Calculated properties

Calculations on bcc W Σ3(111)[1-10] STGB (interstitial C at the boundary) (GB area per C atom 0.17 nm², pulled perpendicular to the GB at 0 K with Poisson contraction suppressed, GBs spaced 14 Å apart in a 30-site bicrystal of minimum transverse size 4.5 Å) with GGA-PBEsol (remark: not checked against measurements; the boundary with C gave way in part first, so it may depend much on the loading steps; too small to tell from the scatter between runs) yield a change in ideal tensile strength relative to the clean grain boundary of 4.3 %. Calculations on Bi substituting for Cu at the Σ5 (310)[001] symmetric tilt grain boundary in fcc Cu (one Bi atom per 0.20 nm² of boundary, pulled along its normal at 0 K with the lateral lattice held, 40-site bicrystal 3.6 Å across at its narrowest with boundaries 12 Å apart) with RPBE (remark: not checked against measurements) yield a change in ideal tensile strength relative to the clean grain boundary of -20.6 %. Calculations on an fcc Al bicrystal with substitutional Pb at its Σ5 (210)[001] symmetric tilt boundary (GB area per Pb atom 0.18 nm², pulled perpendicular to the GB at 0 K with Poisson contraction suppressed, GBs spaced 15 Å apart in a 32-site bicrystal of minimum transverse size 4.0 Å) with RPBE (remark: not checked against measurements) yield a change in ideal tensile strength relative to the clean grain boundary of -53.6 %.